First-principles data

Q: What does DFT (LDA) give for Cd4Sn2SeTe5 (P3m1)?
A: The average volume per atom is 27.0 Å³ per atom.

Task: estimate the DFT-PBEsol result for Pb2SiGe2 (Cm) (-1% uniaxial strain along [100]) (remark: doubtful: the average over energy may be far from the value at the Fermi level itself, and can even change the other way).
Answer: mean density of states in a window of roughly ±0.2 eV centred on EF 0.166 states/eV per atom